{"formula": "low-density a-InGaZnO₄ model with ρ = 5.53 g·cm⁻³", "case": "O atom (neighbours Zn at 1.86 Å (which has 3 O), In at 2.03 Å (4 O), In at 2.19 Å (6 O); 2.82 Å from the defect) at an O vacancy (charge +2; the missing O was bonded to 2 In and 1 Ga; nearest metals In at 2.4 Å, In at 2.5 Å, Ga at 2.9 Å, Ga at 3.0 Å and Zn at 3.1 Å)", "xc": "r2SCAN with a full core hole", "remark": "such values missed their lab check; a learned potential made the glass", "shift of the onset of the O K-edge absorption (relative to the same atom without the defect) [eV]": -1.15, "shift of the centroid of the O K-edge absorption (relative to the same atom without the defect) [eV]": 0.01}